Crystal & Theory & Remark & Electron injection barrier [eV] & Hole injection barrier [eV] \\
\hline
1L-ZrSe$_2$/Cu (100) interface & r²SCAN+rVV10 with HSE06 band edges & this method failed a lab check: a barrier's change between two contacts, against spectra & 0.261 & 0.781 \\